Computed values

formula	symmetry	case	method	result
TiV2C3	C2/m, #12	-	r²SCAN	shear elastic modulus 220 GPa; Young's modulus (Y) 531 GPa
Nb10Ge6C	P-31m	(0001) surface	r²SCAN	work function 3.54 eV
FeAlTiO5	Cmc21, #36	neutral Vac_{O} center, in the oxygen-rich limit	r²SCAN+U	energy of formation 3.50 eV
Li2Mn2Si4O11	P-1	(01-1) surface	r²SCAN+U	surface energy 0.98 J/m²
(101) ZrNiIr surface	Imma, #74	NM calculation	r²SCAN	surface energy 2.33 J/m²
Ag2GeSeS2	Cmc21, #36	-	PBEsol	formation enthalpy -0.20 eV per atom
Ca3Au3In	Cmcm, #63	-	r²SCAN	crystal density 7.81 g/cm³; decomposition energy ΔEd (compound minus competing phases) 50 meV atom⁻¹; atomisation energy per atom 3.47 eV per atom; electronic DOS g(EF) 0.49 per eV per atom
Th4SiS3	I4/mmm, #139	-	r²SCAN+rVV10	crystal density 8.98 g/cm³; decomposition energy ΔEd (compound minus competing phases) -1 meV atom⁻¹; atomisation energy per atom 6.70 eV per atom; electronic DOS g(EF) 0.64 per eV per atom
Mg3Pd4Sb	R-3m	neutral Sb vacancy, Sb-rich	r²SCAN	energy of formation 2.16 eV
Ca3ZnO	Pm-3m, #221	-	r²SCAN	shear elastic modulus 32 GPa; Young's modulus (Y) 79 GPa
MoSi35C36	P3m1, #156	-	r²SCAN	B0 225 GPa
BeZn15Ge16P32	I-4, #82	-	r²SCAN	crystal density 4.13 g/cm³; decomposition energy ΔEd (compound minus competing phases) 2 meV atom⁻¹; atomisation energy per atom 3.36 eV per atom